Simulation summary

gallium(III) nitride (GaN) (space group P6₃mc, #186), Ga primary knock-on atom (PKA), wurtzite phase, primary knock-on atom with 4 N nearest neighbors, 192-atom simulation cell, T = 0 K, initial velocity along [-0.73 1 -0.27 -0.28], 43° from the vector to a nearest neighbor, aimed 1.0 Å wide of the N atom 3.6 Å ahead, one 61.6 eV recoil event by r²SCAN molecular dynamics → potential energy relative to the perfect crystal at 5.17 fs 3.86 eV, potential energy relative to the perfect crystal at 7.8 fs 6.71 eV, potential energy relative to the perfect crystal at 11.43 fs 9.30 eV, potential energy relative to the perfect crystal at 17.21 fs 17.97 eV, potential energy relative to the perfect crystal at 25.97 fs 20.80 eV, potential energy relative to the perfect crystal at 38.97 fs 28.02 eV
indium(III) phosphide (InP) (space group F4̄3m, #216), P primary knock-on atom (PKA), PKA coordinated by 4 In, 144-atom supercell, 0 K, recoil about 3° off [110] and 33° from the direction to a bonded neighbor, impact parameter 0.2 Å with the P atom 4.2 Å ahead, single trajectory, PKA energy 17.2 eV by r²SCAN molecular dynamics → potential energy relative to the perfect crystal at 38.76 fs 8.06 eV, potential energy relative to the perfect crystal at 57.2 fs 9.58 eV, potential energy relative to the perfect crystal at 86.97 fs 10.36 eV, potential energy relative to the perfect crystal at 131.93 fs 11.83 eV, potential energy relative to the perfect crystal at 194.4 fs 12.91 eV, potential energy relative to the perfect crystal at 293.54 fs 11.89 eV
disilicon dinitride oxide (Si₂N₂O), Si primary knock-on atom (PKA), sinoite-type, a > b > c, 3 N + 1 O coordinated site, 200 atoms, T = 0 K, recoil ~3° off a bond line and tilted toward that bonded atom, 3° off the closest bond, 97° to the c axis, passing 0.1 Å from the O atom 1.6 Å ahead, one run with a 32.6 eV recoil by r²SCAN (remark: not checked against measurements) → trajectory maximum of E_pot − E_pot(perfect crystal) 25.22 eV
BN, recoiling N atom, hexagonal BN structure, bonded to 3 B, 192-atom cell at 0 K, at r2SCAN+rVV10's lattice, kicked along [0.16 -1 0.84 0.47], 60° from pointing at a bonded neighbour, on a line that passes 1.0 Å from the N atom 4.2 Å ahead, one trajectory after a recoil of 24.8 eV by r²SCAN (remark: not checked against measurements) → trajectory maximum of E_pot − E_pot(perfect crystal) 19.51 eV
tungsten diselenide (WSe₂), W primary knock-on atom (PKA), 2H polytype (6 Se neighbours), 150-atom box at 0 K on the r2SCAN+rVV10 lattice, knock-on velocity parallel to [-1 0.5 0.5 0.29], 24° from head-on at a bonded neighbour, clearing the Se atom 2.3 Å ahead by 1.0 Å, single 35.7 eV knock-on run by HSE06 on r²SCAN geometries (remark: not checked against measurements) → trajectory maximum of E_pot − E_pot(perfect crystal) 28.29 eV
IGZO (InGaZnO₄), O primary knock-on atom (PKA), layered Ga/Zn-ordered structure (b < a < c), PKA bonded to 2 Ga and 2 Zn, 182-atom supercell at 0 K, recoil along [0.73 1 0.09], 38° from aiming at a bonded neighbour, passing 0.5 Å from the O atom 3.2 Å ahead, one trajectory after a 15.7 eV recoil by r²SCAN (remark: not checked against measurements; may be off, as a trajectory didn't conserve energy well; may depend on the k-points and the cell's size) → trajectory maximum of E_pot − E_pot(perfect crystal) 12.12 eV
Sb2Te3, recoiling Te atom, tetradymite structure, bonded to 3 Sb, 140-atom cell at 0 K, at r2SCAN+rVV10's lattice, kicked along [-0.48 1 -0.52 -0.01], 46° from pointing at a bonded neighbour, on a line that passes 0.2 Å from the Te atom 4.3 Å ahead, one trajectory after a recoil of 14.3 eV by r²SCAN (remark: not checked against measurements) → trajectory maximum of E_pot − E_pot(perfect crystal) 9.96 eV
InGaAs2, recoiling In atom, CuAu-ordered zinc blende structure, bonded to 4 As, 144-atom cell at 0 K, kicked along [-0.52 -0.3 1], 24° from pointing at a bonded neighbour, on a line that passes 1.1 Å from the As atom 2.4 Å ahead, one trajectory after a recoil of 17.2 eV by HSE06 on r²SCAN geometries (remark: not checked against measurements) → trajectory maximum of E_pot − E_pot(perfect crystal) 14.21 eV
AlF3, recoiling F atom, α-AlF3 structure, bonded to 2 Al, 176-atom cell at 0 K, kicked along [0.76 0.24 -1 0.91], 28° from pointing at a bonded neighbour, on a line that passes 0.7 Å from the F atom 5.0 Å ahead, one trajectory after a recoil of 46.9 eV by HSE06 on r²SCAN geometries (remark: not checked against measurements) → trajectory maximum of E_pot − E_pot(perfect crystal) 30.75 eV
aluminum antimonide (AlSb) (space group F4̄3m, #216), Sb primary knock-on atom (PKA), 144-atom simulation box at 0 K, one trajectory at recoil energy 14.3 eV, 4 bonded Al neighbours, knock-on along [0.17 -1 0.01] at 48° to the direction towards one of them, Al atom 4.8 Å forward along the recoil axis and 1.8 Å off it by r²SCAN (remark: not checked against measurements) → trajectory maximum of E_pot − E_pot(perfect crystal) 11.31 eV
silicon nitride (Si₃N₄), Si primary knock-on atom (PKA), β-Si₃N₄-type, 4 N neighbours, 182-atom cell, 0 K, knock-on launched along four-index [-0.54 0.06 0.49 -1], 34° off the nearest bond, miss distance 0.3 Å to the Si atom 3.0 Å ahead, single run at 97.2 eV recoil energy by r²SCAN molecular dynamics → potential energy relative to the perfect crystal at 3.5 fs 16.56 eV, potential energy relative to the perfect crystal at 4.89 fs 19.63 eV, potential energy relative to the perfect crystal at 7.42 fs 27.03 eV, potential energy relative to the perfect crystal at 10.86 fs 42.46 eV, potential energy relative to the perfect crystal at 16.36 fs 36.40 eV, potential energy relative to the perfect crystal at 24.74 fs 42.04 eV